Calculated properties

With r²SCAN, we obtain for Na4AuHCl2 (P2/m, no. 10) a hole mass (harmonic mean over directions) of 0.513 m_e.